We ran Meep, on r2SCAN on Mo6Fe7 (space group R-3m) and found that its wire-grid polarizer extinction ratio at 193 nm is 13.5 dB and its transmittance of the wire-grid polariser at a wavelength of 193 nm is 33 %.
We ran Meep, on r2SCAN+rVV10 on Y2Ga (space group Pnma) and found that its wire-grid polarizer extinction ratio at 193 nm is 17.5 dB and its transmittance of the wire-grid polariser at a wavelength of 193 nm is 28 %.
We ran Meep, on r2SCAN on Cu3PtLa2 (space group Fmmm, no. 69) and found that its wire-grid polarizer extinction ratio at 193 nm is 12.7 dB and its transmittance of the wire-grid polariser at a wavelength of 193 nm is 26 %.
When BiSn2Ga (space group Fm-3m, no. 225) is calculated with Meep, on r2SCAN+rVV10, the wire-grid polarizer extinction ratio at 193 nm is 3.4 dB and the transmittance of the wire-grid polariser at a wavelength of 193 nm is 28 %.